Crystal	System	Functional	Remark	Result
interstitial N at the (211) twin boundary in θ-CuAl2	1.36 solute atoms per nm²	r2SCAN + Landauer transport	this method missed its lab check on pure metals' clean boundaries; may include another fault beside the boundary; may not be converged	impurity-induced excess boundary resistance (resistance × area) 0.054 fΩ m²; ASR (area-specific resistance) 0.968 fΩ m²; average electron reflection coefficient 48.0 %; conductance per area from the Landauer formula 0.4956 ×10¹⁵ S/m²
reaction MoCp(CO)3* → Mo(CO)3* + (Cp)* on Mo(110)	-	optB88-vdW//rev-vdW-DF2	the same calculation in rev-vdW-DF2 missed its lab check; DFT didn't follow the whole path	energy barrier for the surface reaction from the adsorbed initial state 2.57 eV
gas-phase abstraction Ir(MeCp)(chd) + CH3 → Ir(cyclo[CH2CHCHCHCHCH])(MeCp) + CH4	chd: 1,3-cyclohexadiene	ωB97M-V//ωB97X-D3(BJ)	-	Eckart transmission coefficient for the highest-energy transition state at 100 °C 6.4; Eckart transmission coefficient for the highest-energy transition state at 200 °C 3; Eckart transmission coefficient for the highest-energy transition state at 300 °C 2.1; Eckart transmission coefficient for the highest-energy transition state at 400 °C 1.7
the reaction CCHCHC* → CHCHC* + C* on Si-terminated C49-TiSi2(021) (axes a < c < b)	-	rev-vdW-DF2	-	breaking C–C bond length in the transition state 2.14 Å; transition-state imaginary-mode wavenumber with immobile slab atoms, sign dropped 358 cm^-1; Bader charge on the adsorbate in the transition state (net) -4.05 e; ΔZPE‡ (forward) -0.07 eV
amorphous InGaZnO₄	O atom (bonded to 1 In, 1 Ga and 1 Zn; to 1 In, 1 Ga and 2 Zn without the defect; 2.98 Å from the defect) at an O vacancy (charge +2; the missing O was bonded to 1 In, 1 Ga and 1 Zn; nearest metals In at 2.1 Å, Zn at 2.2 Å, Ga at 2.4 Å, Zn at 2.9 Å and Zn at 3.0 Å)	r²SCAN	not checked against measurements; a learned potential made the glass; without the cell's charged background, about 0.2 eV higher per unit of positive charge; with the core hole its sign may differ	initial-state O 1s core-level binding energy shift relative to the O average in the defect-free film 0.12 eV; defect-induced initial-state shift in the O 1s binding energy of the same atom -0.24 eV
hydrolysis of the Si–N bond in the silicon nitride cluster model Si(OH)₃-N(SiH₃)₂ by water in aqueous solution	pure water, 3 explicit water molecules added, direct adduct-free alternative to the lowest pathway identified	PBE0-D3(BJ)/SMD//B3LYP-D4	this method missed its lab check; ωB97M-V's Si-N barriers are far below those from measured etch rates	activation free energy at 25 °C (largest rise from the reactants or any earlier minimum) 110.4 kJ/mol
gas-phase reaction Ta(NtBu)(NEt2)3 → Ta(NtBu)(NHEt)(NEt2)2 + C2H4	-	transition-state theory on r2SCAN-D4//PBE0-D3(BJ)	not checked against measurements	log10 k∞ (s⁻¹) at 200 °C -16.6; log10 k∞ (s⁻¹) at 300 °C -11.3; log10 k∞ (s⁻¹) at 400 °C -7.6
a-Si₂N₂O	reaction Si-N + NH3 → Si-NH2 + H-N of one molecule with one Si-N bond, one bond of length 1.87 Å, chosen for low product energy, between the attacked Si (bound to 1 O and 3 N) and the departing N (bound to 3 Si, at 89° and 153° to the bond)	r2SCAN+rVV10	this method missed its lab check on reaction energies; a learned potential made the glass	change in Gibbs free energy on reaction at 1 bar per gaseous species and 25 °C -0.57 eV; change in Gibbs free energy on reaction at 1 bar per gaseous species and 400 °C 0.06 eV; change in Gibbs free energy on reaction at 1 bar per gaseous species and 900 °C 0.85 eV